First-principles data

Within harmonic transition-state theory on r2SCAN+rVV10//rev-vdW-DF2, loss of a C atom from CCHCHCC* to the Rh(211) surface, leaving CCHCHC* + C* (remark: the same calculation in rev-vdW-DF2 missed its lab check on barriers; the slab's lower magnetic state isn't used) is found to have a base-10 logarithm of the forward reaction rate constant in s⁻¹ at 200 °C of -0.4, a base-10 logarithm of the forward reaction rate constant in s⁻¹ at 300 °C of 2.0, a base-10 logarithm of the forward reaction rate constant in s⁻¹ at 400 °C of 3.7 and a log10 of the reverse rate coefficient in s⁻¹ per surface site at 300 °C, for unit coverages of the reacting species of -2.3.
gaseous CuH(dmap)⁻ (singlet, anion of: (1-dimethylamino-2-propoxo)hydridocopper) was studied in ωB97X-D3(BJ), where its Cu–H distance (center to ligand) equals 1.535 Å, its copper–oxygen distance equals 1.911 Å, its copper–nitrogen distance equals 2.654 Å, its H–Cu–N angle equals 111 deg, its H–Cu–O angle equals 172 deg and its N–Cu–O angle equals 77 deg.